α-pentatantalum trisilicide (I4/mcm, no. 140), crystal structure from r2SCAN
functional: r2SCAN + SOC
ρλ along the a axis at constant λ: 18.1 ×10⁻¹⁶ Ω m²
c-axis ρ₀λ figure of merit in the constant-mean-free-path approximation: 18.8 ×10⁻¹⁶ Ω m²
ρ·λ (constant-MFP model, with ρ taken as 3/Tr σ): 18.4 ×10⁻¹⁶ Ω m²

reaction Ta((CH3)3CN)(N(CH3)2)3* → Ta((CH3)3CN)(CH3NCH2)(N(CH3)2)2* + H* on Si-terminated TaSi2(10-12)
functional: rev-vdW-DF2
C-H separation at the saddle point for the dissociating bond: 1.58 Å
absolute value of the transition-state imaginary frequency, frozen slab: 1049 cm-1
net Bader charge of the adsorbate at the transition state: -0.79 e
ΔZPE‡ (forward): -0.20 eV

the reaction Rh(CF3C(O)CC(CF3)O)* → Rh* + CF3C(O)CC(CF3)O* on Rh(211)
functional: harmonic transition-state theory on RPBE//rev-vdW-DF2
remark: an earlier saddle may be higher
decadic logarithm of the forward rate coefficient in s⁻¹ at 200 °C: 1.6
decadic logarithm of the forward rate coefficient in s⁻¹ at 300 °C: 3.5
decadic logarithm of the forward rate coefficient in s⁻¹ at 400 °C: 4.8
lg(k_rev/s⁻¹) at 300 °C, site-normalised, unit coverages: 13.1

reaction Ru(C6H6)(chd)* → Ru(C6H6)* + chd* on Ru(0001) precovered with 1.3 chd per nm², 1.59 nm² cell, chd: 1,3-cyclohexadiene
functional: harmonic transition-state theory on rev-vdW-DF2
remark: this method missed its lab check on clean surfaces' barriers; the search may have missed a lower arrangement of the layer; only an estimate, as no saddle converged; may be too fast, as any rise to the separated fragments isn't counted
decadic logarithm of the forward rate coefficient in s⁻¹ at 200 °C: -22.1
decadic logarithm of the forward rate coefficient in s⁻¹ at 300 °C: -15.8
decadic logarithm of the forward rate coefficient in s⁻¹ at 400 °C: -11.3
log10 γ (reaction probability per gas-phase collision with the surface, no blocking by the layer, 300 °C): -22.6

single Nb adatom on a defect-free, free-standing h-BN monolayer, at the energy maximum along the penetration reaction coordinate
functional: r2SCAN+rVV10
ΔE_def(sheet): 13.32 eV

Cl on O's site in amorphous In-Ga-Zn oxide (In:Ga:Zn = 2:3:1), at an O site originally bonded to Ga at 1.84 Å, Ga at 1.85 Å, In at 2.16 Å, Fermi level at the conduction band minimum, against ½Cl2 and ½O2
functional: hybrid DFT (HSE06)
remark: a learned potential made the glass; not checked against measurements; one site in one model
defect formation energy, q = +1: 2.31 eV

wurtzite AlN with Zn on 16.7% of the cation sites and Hf on 16.7% of the cation sites, (0001) film at -1% biaxial strain, one quasi-random Al32Zn8Hf8N48 cell, single domain
functional: r2SCAN+rVV10
remark: not checked against measurements
second-order elastic constant C11: 331 GPa
second-order elastic constant C12: 153 GPa
second-order elastic constant C13: 126 GPa
second-order elastic constant C33: 290 GPa
second-order elastic constant C44: 90 GPa

Be-doped wurtzite ZnO with Be on 41.7% of cation sites, zero stress, single Zn28Be20O48 SQS, monodomain state
functional: r2SCAN+rVV10
remark: not checked against measurements
e33: 0.86 C/m²
e31: -0.53 C/m²
e15: -0.36 C/m²
effective piezoelectric stress coefficient e31,f of a clamped film: -0.90 C/m²

the gas-phase reaction Ge(NH2)2 → Ge(NH2) + NH2
functional: a collision-limit estimate on ωB97M(2)//PBE0-D3(BJ)
remark: not checked against measurements
log₁₀ of the upper-bound high-pressure-limit rate coefficient in s⁻¹ at 200 °C: -21.8
log₁₀ of the upper-bound high-pressure-limit rate coefficient in s⁻¹ at 300 °C: -15.0
log₁₀ of the upper-bound high-pressure-limit rate coefficient in s⁻¹ at 400 °C: -10.2

polar o-ZrO2 with 6.25% of the cations replaced by Pb and 3.12% of the O sites left vacant as compensation, zero external stress, single Zr30Pb2O62 SQS cell, concerted ferroelectric switching by O migration across the cation layers via Pbcm
functional: DFT-PBEsol
remark: not checked against measurements
transition-state energy for polarization switching, relative to the initial polar state: 118.5 meV per formula unit
energy of the switched state referenced to the as-built state, dopants staying on the same sites: 0.1 meV per formula unit
Ps = ΔP/2 along the c axis: 62.9 μC/cm2

wurtzite AlN with substitutional Hf (8.33% of cations) and substitutional C (8.33% of anions), zero stress, single Al44Hf4C4N44 SQS, monodomain state
functional: hybrid DFT (HSE06)
remark: not checked against measurements
e33: 2.14 C/m²
e31: -0.69 C/m²
e15: -0.24 C/m²
effective piezoelectric stress coefficient e31,f of a clamped film: -1.39 C/m²

TiSi2 (Fddd), Ga on Ti's site at the stacking fault on (001), with a shift of 1/4[110], axes b < a < c
functional: RPBE on r2SCAN geometries
remark: not checked against measurements
ΔE_seg (site adjacent to the fault plane, nearest position, negative = segregation favored): -0.268 eV

Nb in place of Si in the a-SiO2 stack between Ru(0001) electrodes, with an added 1.1 O/nm², site 2.5 Å from the electrode's outer plane (interface 1), 4 O neighbours, 10.5×10¹³ /cm²
functional: DFT (r2SCAN)
remark: one site in one model; only its sign was checked against measurements
change in electron barrier height, ΔΦB,n (positive = higher EWF): -0.22 eV

dinickel silicide (Pnma, no. 62), off-center substitutional O at the Ni site, Ni 4c site with nearest-neighbor Si at 2.29 Å
functional: LAK + defect scattering theory
remark: not checked against measurements; another form has nearly the same energy
direction-averaged residual resistivity per atomic percent in the dilute limit: 33.9 μΩ cm per at.%

isolated neutral Al–Kr diatomic system, lowest state found, positive when the dipole vector (− to +) points toward Kr
functional: scalar-relativistic r2SCAN
dipole moment at R = 1.1 Å: 5.34 D
dipole moment at R = 1.2 Å: 5.44 D
dipole moment at R = 1.3 Å: 5.51 D
dipole moment at R = 1.4 Å: 5.54 D
dipole moment at R = 1.5 Å: 5.54 D
dipole moment at R = 1.6 Å: 5.48 D

N_O in low-density a-InGaZnO4 (5.24 g/cm³), relative to half a molecule each of N2 and O2, electron chemical potential at the CBM, O site with original nearest neighbours Ga at 1.80, 1.87 Å and Zn at 1.95 Å
functional: DFT (r2SCAN)
remark: a learned potential made the glass; not checked against measurements, and a related check on crystals missed; one site in one model
defect formation energy, q = -1: 4.25 eV

freestanding GaN thin film with (0001) orientation and 4 cation layers derived from the wurtzite structure (P63mc), (2×2) cell, F⁻(ads) on the + face, H⁺(ads) on the − face, 3 of each per 35 Å²
functional: r2SCAN+rVV10
remark: not checked against measurements
vertical distance from cation layer 1 to cation layer 2, counted from the surface with positive bound charge: 2.593 Å
vertical distance from cation layer 2 to cation layer 3, counted from the surface with positive bound charge: 2.594 Å
vertical distance from cation layer 3 to cation layer 4, counted from the surface with positive bound charge: 2.598 Å

4-atom Cu cluster on TiN(111), with a full layer of O in the places of the next N, and H on one O in three, unreacted with the surface
functional: RPBE
remark: the same calculation in r2SCAN+rVV10 missed its lab check; an idealized termination; the flat form isn't level
energy of the heaped or upright form less the flat-lying form: -1.08 eV

MgAl2O4 with an amorphous structure, reaction Al-O + H2O → Al-OH + H-O of one molecule with one Al-O bond, one representative bond, r = 1.91 Å, attacked atom Al (neighbors O ×6), leaving atom O (neighbors Al ×3, Mg ×1, angles to the bond 91°/95°/166°)
functional: r2SCAN+rVV10
remark: barely checked against measurements; a learned potential made the glass; other bonds change too; probably about 0.2 eV too low, to judge by coupled cluster on molecules; the search is unsure in glasses with a metal
E(TS) − E(free molecule) − E(empty glass): 2.05 eV

gas-phase dissociative ionization e⁻ + SnMe2F2 → SnMe2F + F⁺ + 2 e⁻
functional: B2GP-PLYP-D3(BJ)//ωB97X-D3(BJ)
remark: not checked against measurements
thermodynamic threshold energy at 0 K: 22.54 eV

clean silicon (001) 2×1 surface under an equibiaxial in-plane strain of +1.5%, reaction Si2H6(g) → Si2H5* + H* (dissociative adsorption) at the two atoms of one dimer (bare Si and bare Si), 2.44 nm² supercell
functional: r2SCAN+rVV10
remark: not checked against measurements
E_ads before reaction (negative = bound): -0.63 eV
ΔE_rxn from the separated reactants to the product: -2.57 eV

CH3CCH on W(110)
functional: rev-vdW-DF2
ΔE_ZPE upon adsorption: 0.05 eV
sum of net atomic Bader charges over the adsorbate: -1.20 e
adsorption-induced work function shift Δφ for a surface area of 1.14 nm² per adsorbate: -0.46 eV
maximum harmonic vibrational wavenumber of the adsorbate: 2991 cm-1

wurtzite GaN with In on 8.33% of the cation sites, stress-free, one quasi-random Ga44In4N48 cell, single domain
functional: DFT-PBEsol
remark: not checked against measurements
e33: 0.79 C/m²
e31: -0.45 C/m²
e15: -0.30 C/m²
effective piezoelectric stress coefficient e31,f of a clamped film: -0.65 C/m²

wurtzite Al0.67Sc0.33N with Ca on 6.25% of the cation sites and compensating vacancies on 2.08% of the N sites, fully relaxed, single Al29Sc16Ca3N47 SQS
functional: DFT (LDA)
ε⊥^S (static, E ⊥ c): 10.56
κ33 (static, fixed strain): 14.72

dissociative electron attachment to gas-phase SeOCl yielding SeO⁻ + Cl
functional: CCSD(T)//ωB97X-D3(BJ)
remark: not checked against measurements
thermodynamic threshold energy at 0 K: 0.81 eV

AlN(10-10) (clean surface), O atom (bonded to H and O, and to Al of the surface) of intact adsorbed H2O2, adsorbed at a surface density of 1.08 × 10¹⁴ per cm²
functional: r2SCAN on r2SCAN+rVV10 geometries
remark: at best metastable, as a reacted form is lower; less sure, as electrons probably drifted into a level that the hole pulls down
O Bader charge (core-hole state, incl. hole charge): -0.61 e
number of electrons gained by the adsorbate on core-hole formation from Bader analysis, which overestimates the charge transfer: 0.46

amorphous HfO2 with 6.7 OH/nm², reaction O-H* + Hf(NMe2)4 → O-Hf(NMe2)3* + HNMe2 (Hf(NMe2)4 = tetrakis(dimethylamido)hafnium) at a full inhibitor layer of hexamethyldisilazane (bound by SiMe3(NHSiMe3) + H* → SiC3H9* + SiC3H11N; 2.5 per nm²), 1.19 nm² supercell, gas pressure 10 Pa
functional: transition-state theory on optB88-vdW//r2SCAN+rVV10
remark: not checked against measurements; a surface atom is drawn up, over an unknown barrier; one patch of a glass that a learned potential made; the top may be a constrained point on the way into the layer; with estimated vibrations
log10 of the backward rate constant (s⁻¹) at 250 °C: 4.4

oxygen-vacancy–sulfur complex near the amorphous SiO2/amorphous InGaZnO4 interface (model no. 2), a-InGaZnO4 side of interface 1, d = 1.2 Å
functional: hybrid DFT (HSE06)
remark: one site in one model; a metastable level; the glass itself may hold the carrier; includes a wider rearrangement of the stack; this method missed its lab check
Fermi level above the amorphous InGaZnO4 VBM at which charge states +1 and 0 have equal formation energy: 0.64 eV

Zr6CoAs2 (P-62m, no. 189), crystal structure from r2SCAN
functional: r2SCAN + SOC
ρλ along the a axis at constant λ: 34.5 ×10⁻¹⁶ Ω m²
c-axis ρ₀λ figure of merit in the constant-mean-free-path approximation: 7.42 ×10⁻¹⁶ Ω m²
ρ·λ (constant-MFP model, with ρ taken as 3/Tr σ): 15.6 ×10⁻¹⁶ Ω m²

ordered PbZr0.5Ti0.5O3 (R3m, no. 160), Ge(Ti) defect, using elemental reference phases for the atomic chemical potentials
functional: rev-vdW-DF2 with HSE06 band edges
remark: not checked against measurements
defect formation energy at mid-gap: 4.63 eV
lowest-formation-energy charge state at midgap: 0.00 e

B interstitial impurity inside a free-standing trigonal-prismatic (2H) WS2 monolayer
functional: rev-vdW-DF2
remark: the same atoms are lower as another defect; not checked against measurements
binding energy of the free neutral atom to the sheet (positive if bound): 2.05 eV

Hf0.5Zr0.5O2 (Pca2₁) doped with Ge at 6.25% of the cation sublattice, +2% biaxial strain relative to the polar phase's (111) plane, lowest-energy orientation for this phase, one Hf15Zr15Ge2O64 SQS cell
functional: r2SCAN+rVV10
cell volume divided by the number of cation sites: 34.12 Å^3
(σxx + σyy)/2 with z along the plane normal, tensile positive: 4.8 GPa